| crystal | system | method | remark | E$_{seg}$ (best site, relative to the matching site in bulk CuAl$_2$, negative if bound) [eV] |
|---|---|---|---|---|
| Ta substituting for Al at the (211) twin boundary in θ-CuAl2 | 1.36 solute atoms per nm² | DFT-r2SCAN | not checked against measurements; may include another fault beside the boundary | -0.65 |